DFT results

Crystal	Symmetry	System	Theory	Remark	E_f [eV atom⁻¹]
orthorhombic InAlS2Se	Cmc21, No. 36	-	r2SCAN	doubtful: it includes the strain energy of another functional's geometry	-1.0
monoclinic BaIn3Bi2	C2/m, No. 12	-	PBEsol	-	-0.3
tetragonal Ni6AgBi	P4/mmm, No. 123	-	LDA	-	0.2
trigonal Fe6Co5Ni	P-3m1, No. 164	-	SOGGA	doubtful: it includes the strain energy of another functional's geometry	0.0
orthorhombic Cu4Zn2SiGeSe8	Amm2, No. 38	-	PBEsol	-	-0.4
monoclinic Tl6SePo2	C2/m, No. 12	-	HSE06	doubtful: it includes the strain energy of another functional's geometry	-0.3
tetragonal V5IrGa2	I4/mmm, No. 139	-	SevenNet-0 (machine-learned potential)	doubtful: it relaxed to a cell whose proportions differ from the given one's by over 8%	-0.3
orthorhombic ordered WGe0.75Si1.25	Amm2, No. 38	-	TM	-	-0.4
hexagonal AuGa	P63/mmc, No. 194	-	PBEsol	-	-0.2
YbFe4Ge2	P42/mnm	-	r2SCAN	doubtful: it includes the strain energy of another functional's geometry	-0.1
TaWMo3S10	Cm	-	rVV10	-	-1.0
tetragonal Ta5Te4	I4/m, No. 87	-	HSE06	-	-0.3
monoclinic ordered AlAs0.4Sb0.6	Cm, No. 8	-	vdW-DF2	doubtful: it includes the strain energy of another functional's geometry	-0.4
orthorhombic K2Sr2STe2	Immm, No. 71	-	HSE06	-	-1.5
orthorhombic Zr3TiFe4H4	Fmm2, No. 42	-	PBEsol	-	-0.3
trigonal Fe3Co2PtNi6	P3m1, No. 156	-	HSE06	doubtful: the cell isn't fully relaxed	-0.1
ScCoGe	P-62m	-	OFR2	doubtful: it includes the strain energy of another functional's geometry	-0.7
monoclinic ordered TiSi0.5Ge1.5	C2, No. 5	-	r2SCAN	-	-0.4
orthorhombic Ag2SbTe2Se	Cmc21, No. 36	-	MACE-MPA-0 (machine-learned potential)	-	-0.1
monoclinic Al2In3NAs3Sb	Cm, No. 8	-	r2SCAN	-	-0.4
Cu3Au5In	Imm2	-	HSE06	-	-0.1
rhombohedral Li2OsCl6	R-3, No. 148	free-standing 2D crystal, layer number N = 1	HSE06	doubtful: it includes the strain energy of another functional's geometry	-1.2
tetragonal Zr3Fe2Rh	P4/mmm, No. 123	-	PBEsol	-	-0.4
tetragonal VAgAl2	P4/mmm, No. 123	-	HSE06	doubtful: it includes the strain energy of another functional's geometry	-0.2